DFT results

Co₂MnSiO₆ (R3) by r²SCAN+U => crystallographic density Dx 5.28 g/cm³, decomposition energy (negative if stable) 50 meV atom⁻¹
RuSiO6 (P-3) by r²SCAN+U+rVV10 => net magnetic moment μ 0.00 μ_B/atom
Ru₂IrO₅ (Pmn2₁) by r2SCAN meta-GGA => formation energy from the elements -1.02 eV per atom
MnCoSi2 (P21), (101) surface by r2SCAN meta-GGA => E_surf 1.77 J/m2
Cs₂NaEuF₆ (Fm3̄m), (110)-oriented surface by r²SCAN+rVV10 => E_surf 0.47 J/m2
NbInSn (Fddd) by r2SCAN meta-GGA => net magnetic moment μ 0.00 μ_B/atom
Ti₅CN₄ (I4/m) by r2SCAN meta-GGA => calculated band gap 0.00 eV
BaIr₂O₆ (P4/m) by r2SCAN meta-GGA => crystallographic density Dx 8.81 g/cm³, decomposition energy (negative if stable) 125 meV atom⁻¹, cohesive energy 5.01 eV per atom, electronic density of states at the Fermi level N(EF) 0.40 per eV per atom